DFT results

| Crystal | Theory | Shortest Hf-N distance (adsorbate Hf, surface N) [Å] | Minimum Hf(ads)-Hf(surf) bond distance [Å] | Shortest Cl-Hf distance (adsorbate Cl, surface Hf) [Å] | Shortest H-Hf distance (adsorbate H, surface Hf) [Å] | Shortest N-Hf distance (adsorbate N, surface Hf) [Å] | r_max(Hf–Cl), adsorbate-internal bonds [Å] |
|---|---|---|---|---|---|---|---|
| HfH(NH2)Cl2 adsorbed on the Hf/N-terminated HfN(100) surface | rev-vdW-DF2 | 2.08 | 3.11 | 2.65 | 2.05 | 2.31 | 2.53 |